DFT results

## BiInO6W (space group P-31c, #163)
r2SCAN results
mean Bader charge (Bi): 2.11 e
mean Bader charge (In): 2.01 e
mean Bader charge (W): 3.14 e
mean Bader charge (O): -1.21 e

## DyInZn (space group P63/mmc, #194)
r2SCAN results
plasma frequency: 3.79 eV
rms Fermi velocity: 4.47 ×10⁵ m/s
resistivity times mean free path: 18.5 ×10⁻¹⁶ Ω m²
lowest plasma frequency: 2.73 eV
highest plasma frequency: 4.22 eV
resistivity times mean free path along best axis: 16.1 ×10⁻¹⁶ Ω m²